First-principles data

Sc4As3Se [Cmmm] by r2SCAN → lowest zone-center optical phonon frequency (negative if imaginary) 108.9 cm⁻¹
IrZn2 [Fm-3m, cubic] by revTPSS → electronic DOS in a window of about ±0.2 eV centered on the Fermi energy 0.330 states/eV per atom, Fermi velocity averaged over the Fermi surface 7.170 10⁵ m/s
TaIrAuNi [I-4m2, tetragonal] by BEEF-vdW → volume per atom 15.2 Å^3/atom
CuZnBi [F-43m, cubic], fixed CuSnBi cell by r2SCAN → electronic DOS in a window of about ±0.2 eV centered on the Fermi energy 0.393 states/eV per atom, Fermi velocity averaged over the Fermi surface 9.322 10⁵ m/s